crystal; space group; system; method; remark; energy of substitution [eV]
Ga4PdSc; P2_1/m, #11; Ge_Ga center (5-fold site), 1 in 16; r2SCAN+SOC; doubtful: it includes the strain energy of another functional's geometry; 0.56
GaAl6P3As4; C2/m; Mg substituting for Al (next to 5 As and 1 P), 1 in 18; GAM; doubtful: it includes the strain energy of another functional's geometry; -0.63